DFT results

amorphous InGaZnO4 (cooled at 3 K/ps), Zn atom (bonded to 4 O; 3.31 Å from the defect) at interstitial H (charge -1; as H on metal; nearest metals Ga at 1.6 Å, In at 2.1 Å, Zn at 2.6 Å, Zn at 3.2 Å and Zn at 3.3 Å) by r2SCAN (remark: such values missed their lab check; a learned potential made the glass; usually not the lowest form at this charge; includes a lasting rearrangement of the glass) => quadrupole coupling C_Q of ⁶⁷Zn -13.4 MHz, field-gradient asymmetry η 0.75
Si (Fd-3m), Ga on Si's site at the 90° Shockley partial, Burgers vector 1/6⟨112⟩, line along ⟨110⟩, glide plane (111), core structure: glide set, with the double-period reconstruction, one defect per 15.4 Å of line by HSE06 on r2SCAN geometries (remark: not checked against measurements) => most stable charge state (at the core, Fermi level at mid-gap) -1 e, most stable charge state (in the bulk, Fermi level at mid-gap) -1 e
diamond (carbon), Sc_{C} center, charge state +1 by HSE06 (remark: rough, as its electronic state depends on the k-points) => distance from Sc to C (the 2 nearest C) 1.82 Å, stretching force constant between Sc and C (the 2 nearest C) 26.3 eV/Å², distance from Sc to C (the 3rd to 4th nearest C) 1.99 Å, stretching force constant between Sc and C (the 3rd to 4th nearest C) 20.1 eV/Å²
surface reaction NH3(ad) → NH2(ad) + H(ad) on ethylbenzene-modified Mo(110) (1.1 molecules nm⁻²), 1.75 nm² cell, PhEt: ethylbenzene by harmonic transition-state theory on r2SCAN+rVV10//rev-vdW-DF2 (remark: the same calculation in rev-vdW-DF2 missed its lab check on clean surfaces' barriers) => log10 of the forward rate constant in s⁻¹ (200 °C) 5.7, log10 of the forward rate constant in s⁻¹ (300 °C) 6.9, log10 of the forward rate constant in s⁻¹ (400 °C) 7.6, log10 of the backward rate constant in s⁻¹ (300 °C, per site at unit coverages) -1.8
a-InGaZnO (In:Ga:Zn = 3:1:1), O atom (bonded to 1 In and 2 Ga; 2.95 Å from the defect) at an O vacancy (charge 0; the missing O was bonded to 2 In, 1 Ga and 1 Zn; nearest metals In at 1.4 Å, Ga at 1.7 Å, Zn at 2.5 Å, In at 2.5 Å and In at 3.7 Å) by LAK on r2SCAN geometries (remark: such values missed their lab check; a learned potential made the glass) => quadrupole coupling C_Q of ¹⁷O 4.84 MHz
reaction of 2 Ru(CO)5(g) with 9 SiH2Cl2(g) to give Ru2Si3(s), 6 SiHCl3(g), 10 CO(g) and 6 H2(g) by RPBE//rev-vdW-DF2 (remark: this method missed its lab check, putting depositions too far uphill) => electronic reaction energy 3.34 eV, reaction free energy with each gas at 1 bar (200 °C) -3.71 eV, reaction free energy with each gas at 1 bar (300 °C) -5.03 eV, reaction free energy with each gas at 1 bar (400 °C) -6.34 eV
Se-site H in free-standing 2H-WSe2 single layer by HSE06 (remark: not checked against measurements) => formation energy when neutral (from H2 gas and solid Se) 2.64 eV
Al-doped HfO2/SiO2 on Si(001), O atom (bonded to 2 Si at 1.61 to 1.62 Å with an angle of 132°; 2.9 Å into the amorphous SiO2 from the Si/SiO2 interface at the channel's upper face) in a stack by HSE06 ΔSCF (remark: atoms' shifts narrowly missed their lab check; one small model of the interface) => core-level O 1s binding-energy shift (relative to the mean line inside the amorphous SiO2 on the channel's upper face) -0.06 eV